{"formula": "single O2 molecule in an interstitial position in amorphous InGaZnO4 cooled from the melt at 270 K/ps", "case": "charge -2, as a peroxide ion, with O bonded to Zn at 1.99 Å, Zn at 2.01 Å, and O bonded to In at 2.10 Å, In at 2.22 Å", "xc": "r2SCAN", "remark": "a learned potential made the glass", "d(O–O) [Å]": 1.484, "ω_max of the defect (harmonic, host fixed) [cm-1]": 854, "mean Bader charge on those oxygen atoms [e]": -0.70}